First-principles data

K2GeF6 (space group P-3m1), neutral F vacancy, 27-atom cell by vdW-DF-cx (remark: doubtful: differences from other cells or methods may come from unequal k-meshes, smearings or other settings) => highest spin moment of any atom 0.478 Bohr magnetons
Ta$_{8}$Au(0 0 1) surface (space group I4/mmm), 5.1 Å thick film by r²SCAN => mean nearest-neighbour distance 2.715 Å, slab thickness between the outermost nuclei 3.638 Å, shortest nearest-neighbor distance 2.675 Å
Pb$_{3}$CdSeTe$_{3}$(0 1 0) surface (space group Amm2), 13.2 Å thick film by HISS (remark: doubtful: the cell's symmetry or starting geometry may have kept it from a lower structure) => computed E$_{gap}$ 0.68 eV
LaCu$_{10}$In (space group Pmmm) by optB88-vdW => density of states within about 0.4 eV of the Fermi energy 0.409 states/eV per atom
Ti4Hf2Ir4Co2Al3Ga (space group Fmm2) by r²SCAN => V/N 14.8 Å3/atom
Ga8P3As5 (space group R3m), neutral P vacancy (site 2 of 3), 48-atom cell by DFT-LDA => computed electronic gap between occupied and empty levels 0.000 eV
YAg$_{7}$Al$_{5}$ (space group C2), neutral Al on the Ag site (next to 5 Ag, 5 Al and 2 Y), 26-atom supercell, elemental reference states by optB88-vdW (remark: doubtful: it includes the strain energy of another functional's geometry) => defect formation energy 0.23 eV
Zr$_{2}$Zn$_{3}$ (space group P4/mbm), neutral Zr vacancy, 30 atoms/cell by WC => density of states within about 0.4 eV of the Fermi energy 0.691 states/eV per atom